{"compound": "amorphous HfO2 with 6.7 OH per nm²", "system": "tricarbonyl(trimethylenemethane)ruthenium adsorbed on a full inhibitor layer of ethanol (bound by EtOH + OH* → C2H5O* + H2O; 5.9 per nm²), 1.19 nm² cell", "method": "r2SCAN+rVV10", "remark": "not checked against measurements; one patch of a glass that a learned potential made", "molecular adsorption energy (negative if bound) [eV]": -0.58}
{"compound": "hydroxylated (-111) surface of monoclinic ZrO2, with 4.5 bridging OH groups per nm²", "system": "H2 adsorbed on a full inhibitor layer of ethanol (bound by EtOH + OH* → C2H5O* + H2O; 4.5 per nm²), surface cell area 1.33 nm²", "method": "transition-state theory on HSE06-D3(BJ)//r2SCAN+rVV10", "remark": "r2SCAN+rVV10 missed its lab check on layers' densities and losses", "log10 of the first-order rate constant for molecular desorption in s⁻¹ at 150 °C": 12.9, "log10 of the first-order rate constant for molecular desorption in s⁻¹ at 450 °C": 13.2}
{"compound": "bare Cu(111)", "system": "bis(ethylcyclopentadienyl)ruthenium adsorbed on a full inhibitor layer of 1,2,4-triazole (bound by triazole → C2H2N3* + ½ H2; 5.4 per nm²), less one molecule per cell,, 1.48 nm² cell", "method": "rev-vdW-DF2//r2SCAN+rVV10", "remark": "not checked against measurements", "molecular adsorption energy (negative if bound) [eV]": -0.67}
{"compound": "TiN(111) with θ(O) = 1 at the next N sites and θ(H) = 1/3 on top of the O", "system": "reaction Ru(C6H6)(chd) → Ru(C6H6)* + chd (Ru(C6H6)(chd) = (benzene)(1,3-cyclohexadiene)ruthenium), surface cell area 0.93 nm²", "method": "r2SCAN+rVV10", "remark": "not checked against measurements; a structure isn't fully relaxed", "E(adsorbed products) − E(separated reactants) [eV]": 0.90, "energy cost of desorbing the volatile by-product [eV]": 0.54}
{"compound": "clean (110) facet of W", "system": "HfCl4 adsorbed on a full inhibitor layer of benzenethiol (bound by PhSH → C6H5S* + ½ H2; 2.0 per nm²), 1.48 nm² supercell, gas pressure 10 Pa", "method": "transition-state theory on r2SCAN+rVV10", "remark": "not checked against measurements; with estimated vibrations", "log10 of the equilibrium fractional coverage by the intact molecule at 250 °C, ignoring reactions": -6.8}
{"compound": "clean (0001) facet of Ru", "system": "bis(cyclopentadienyl)cobalt adsorbed on a full inhibitor layer of butanethiol (bound by BuSH → C4H9S* + ½ H2; 5.7 per nm²), 1.57 nm² supercell, gas pressure 10 Pa", "method": "transition-state theory on r2SCAN+rVV10", "remark": "not checked against measurements; with estimated vibrations", "log10 of the equilibrium fractional coverage by the intact molecule at 250 °C, ignoring reactions": -8.3}
{"compound": "a-WO3 surface (4.1 OH nm⁻²) representing the native oxide of tungsten", "system": "reaction O-H* + HfCl4 → O-HfCl3* + HCl at a full inhibitor layer of 3-hexyne (bound by hexyne + H* → C6H11*; 2.7 per nm²), 1.46 nm² supercell, gas pressure 10 Pa", "method": "transition-state theory on rev-vdW-DF2//r2SCAN+rVV10", "remark": "not checked against measurements; from a constrained structure, not a true saddle; one patch of a glass that a learned potential made; the products lie above the transition state; with estimated vibrations", "Arrhenius activation energy at 250 °C, relative to the adsorbed state [eV]": 1.09, "log10 k_fwd (k_fwd in s⁻¹, adsorbed reactant) at 250 °C": 2.6, "log10 γ (γ = reaction probability per collision) at 250 °C": -11.9}
{"compound": "non-crystalline Si3N4 with 4.3 surface NH2 and 4.3 surface NH per square nanometer", "system": "reaction [C8H18O3P]* + Mo(CO)6 → [C8H18O3P]Mo(CO)5* + CO at a full inhibitor layer of octylphosphonic acid (bound by OctPO3H2 + NH2* → PC8H18O3* + NH3; 4.3 per nm²), less one molecule per cell,, 1.16 nm² supercell, gas pressure 10 Pa", "method": "transition-state theory on HSE06-D3(BJ)//r2SCAN+rVV10", "remark": "not checked against measurements; its edge-sharing tetrahedra may be unusually reactive; one patch of a glass that a learned potential made; the reference layer relaxed to a lower form; the slab has a lower form; with estimated vibrations", "Arrhenius activation energy at 250 °C, relative to the adsorbed state [eV]": 2.01, "log10 k_fwd (k_fwd in s⁻¹, adsorbed reactant) at 250 °C": -7.1, "log k_b (base 10, backward reaction, s⁻¹) at 250 °C": 4.4, "log10 γ (γ = reaction probability per collision) at 250 °C": -19.5}
{"compound": "a-MoO3 with 4.1 OH/nm² (Mo native oxide model)", "system": "reaction O-H* + MoO2Cl2 → O-MoO2Cl* + HCl at a full inhibitor layer of pyridine (bound by pyridine → C5H4N* + H*; 2.0 per nm²), less one molecule per cell,, 1.46 nm² supercell, gas pressure 10 Pa", "method": "transition-state theory on r2SCAN+rVV10", "remark": "not checked against measurements; a lower path may exist; from a constrained structure, not a true saddle; one patch of a glass that a learned potential made; the constraint may raise the top; with estimated vibrations", "log10 γ (γ = reaction probability per collision) at 400 °C": -4.8}
{"compound": "bare NiAl(110)", "system": "reaction MoCl5 → MoCl4* + Cl* at a full inhibitor layer of butanethiol (bound by BuSH → C4H9S* + ½ H2; 6.5 per nm²), 0.92 nm² cell", "method": "optB88-vdW//r2SCAN+rVV10", "remark": "not checked against measurements; a surface atom is drawn up, over an unknown barrier; the inhibitors move aside, over an unknown barrier", "E(adsorbed products) − E(separated reactants) [eV]": 0.17}
{"compound": "amorphous SiO2 with 4.1 OH per nm²", "system": "Co(CO)3(NO) adsorbed, 1.45 nm² cell", "method": "transition-state theory on optB88-vdW//r2SCAN+rVV10", "remark": "not checked against measurements; one patch of a glass that a learned potential made; the slab has a lower form", "Arrhenius parameter E_a of molecular desorption at 250 °C [eV]": 0.75, "log10 of the first-order rate constant for molecular desorption in s⁻¹ at 150 °C": 8.6, "log10 of the first-order rate constant for molecular desorption in s⁻¹ at 250 °C": 10.3, "log10 of the first-order rate constant for molecular desorption in s⁻¹ at 350 °C": 11.5, "log10 of the first-order rate constant for molecular desorption in s⁻¹ at 450 °C": 12.3}
{"compound": "Si(100)-(2×1) with one Si–NH2 and one Si–H per dimer and all Si–NH2 sites along the same edge of the row", "system": "reaction N-H* + HfCp(NMe2)3 → N-Hf(NMe2)3* + CpH (HfCp(NMe2)3 = (cyclopentadienyl)tris(dimethylamido)hafnium), 1.18 nm² supercell, gas pressure 10 Pa", "method": "transition-state theory on HSE06-D3(BJ)//r2SCAN+rVV10", "remark": "r2SCAN+rVV10 missed its lab check on sticking probabilities; a higher saddle may lie on the way; crowded by its periodic images; with estimated vibrations", "log10(net TOF / s⁻¹) at 150 °C, without competing reactions": -14.3, "log10(net TOF / s⁻¹) at 250 °C, without competing reactions": -12.5, "log10(net TOF / s⁻¹) at 350 °C, without competing reactions": -11.3, "log10(net TOF / s⁻¹) at 450 °C, without competing reactions": -10.4}